Gd15CuSi8O40 [P1] by r2SCANh → energy gap at the r²SCANh level 1.98 eV
Li4Ni(PO4)2 [P21/c] by r2SCANh → energy gap at the r²SCANh level 4.23 eV, r²SCANh direct–fundamental gap difference 0.00 eV
triclinic Ca4Ni4CrO28P7 [No. 1] by r2SCANh → energy gap at the r²SCANh level 2.27 eV
tetragonal Ga2FeS4 [No. 82] by r2SCANh → energy gap at the r²SCANh level 2.10 eV, r²SCANh direct–fundamental gap difference 0.06 eV